PBEsol run on trigonal LaHfNbO₆ in P-31c (remark: without LO-TO splitting) finished: highest zone-center phonon = 708 cm-1
PBEsol run on trigonal CdSnTeO₆ in P312 (remark: without LO-TO splitting) finished: highest zone-center phonon = 655 cm-1
SOGGA run on tetragonal LaAg₂Ga₂ in I4/mmm (remark: without LO-TO splitting) finished: highest zone-center phonon = 231 cm-1
PBEsol run on rhombohedral Y₂Au₃Si in R-3m (remark: without LO-TO splitting) finished: highest zone-center phonon = 247 cm-1